Relaxed structures from a DFT study of the gas-phase protolysis Ru(Me-amd)2(CO)2 + HCOOH → Ru(Me-amd)(HCOO)(CO)2 + HMe-amd; HMe-amd: N,N'-dimethylacetamidine, Me-amd: N,N'-dimethylacetamidinate

They can include metastable forms and fragments. Learned potentials proposed many of the starting structures.

The products' complex (11 C, 20 H, 4 N, 4 O and 1 Ru atoms, singlet), relaxed in ωB97X-D3(BJ):
40
pbc="F F F"
Ru 0.937 -0.284 -0.16
C 2.494 -1.985 2.081
H 3.192 -1.846 2.923
H 1.607 -2.531 2.452
H 2.995 -2.626 1.339
N 2.135 -0.736 1.461
C 1.82 0.378 2.101
C 1.945 0.584 3.583
H 0.967 0.39 4.053
H 2.236 1.618 3.814
H 2.682 -0.098 4.025
N 1.288 1.261 1.26
C 0.474 2.356 1.738
H 0.311 3.08 0.927
H -0.516 2.006 2.083
H 0.957 2.902 2.566
C -3.122 -1.562 -2.29
H -3.203 -2.554 -1.825
H -4.032 -0.994 -2.035
H -3.08 -1.699 -3.383
N -1.917 -0.949 -1.765
C -1.482 0.295 -2.016
C -2.278 1.142 -2.98
H -2.73 1.992 -2.446
H -1.622 1.555 -3.759
H -3.079 0.577 -3.465
N -0.401 0.754 -1.45
C 0.012 2.116 -1.776
H -0.796 2.85 -1.623
H 0.844 2.401 -1.123
H 0.362 2.2 -2.82
C 2.399 0.206 -1.177
O 3.324 0.511 -1.783
C 0.905 -1.945 -1.067
O 1.02 -2.946 -1.607
O -0.621 -0.677 1.23
C -1.3 -1.757 1.287
H -1.876 -1.877 2.234
O -1.385 -2.629 0.416
H -1.466 -1.483 -1.024

The reactants' complex (11 C, 20 H, 4 N, 4 O and 1 Ru atoms, singlet), relaxed in ωB97X-D3(BJ):
40
pbc="F F F"
Ru 1.399 -0.198 -0.067
C 1.092 -2.381 2.332
H 0.265 -2.96 1.879
H 2.029 -2.909 2.095
H 0.963 -2.406 3.427
N 1.15 -1.04 1.816
C 0.574 0.035 2.334
C -0.145 0.084 3.654
H -1.212 -0.148 3.508
H -0.074 1.085 4.101
H 0.269 -0.645 4.363
N 0.685 1.051 1.49
C 0.048 2.332 1.623
H 0.058 2.705 2.662
H 0.583 3.07 1.005
H -1.006 2.323 1.283
C -1.871 -0.492 0.125
H -2.04 0.339 0.833
H -2.762 -0.591 -0.517
H -1.778 -1.417 0.714
N -0.66 -0.325 -0.659
C -0.514 0.751 -1.479
C -1.679 1.51 -2.037
H -2.231 1.99 -1.214
H -1.369 2.287 -2.746
H -2.358 0.802 -2.537
N 0.756 1 -1.653
C 1.344 2.015 -2.489
H 0.63 2.434 -3.213
H 1.742 2.841 -1.874
H 2.188 1.585 -3.052
C 3.162 0.325 0.256
O 4.231 0.688 0.456
C 1.997 -1.63 -1.127
O 2.406 -2.512 -1.73
O -2.601 -1.538 -3.112
C -1.831 -2.466 -3.006
H -1.923 -3.395 -3.608
O -0.794 -2.531 -2.191
H -0.723 -1.67 -1.648
